Computed values

Q: What does transition-state theory on r2SCAN+rVV10 (no better than guessing on published processes) give for the initial uptake of tricarbonyl(trimethylenemethane)ruthenium after the inhibitor butylamine (100 Pa; a full layer wherever it stays) on TiN(100) (bare) vs. a-Si3N4 (NH2: 4.3 nm⁻², NH: 4.3 nm⁻²) (p_precursor = 10 Pa) (remark: this method missed its lab check on sticking probabilities; first steps on ideal surfaces, not a film's selectivity; one patch of a glass that a learned potential made; the slab has a lower form; this approach missed its lab check on selectivity; uptake on Si3N4 is rough; uptake on TiN(100) may be too low)?
A: The log10 of the uptake rate on TiN(100) over that on Si3N4 (250 °C) is -28.1.